[MACE-MPA-0 (machine-learned potential)] AlHf2Si2 [Immm] (remark: without LO-TO splitting): top optical phonon = 387 cm-1
[revPBE0] two-layer pseudowollastonite (monocalcium silicate), -1% biaxial strain in the (001) plane: calculated band gap = 7.47 eV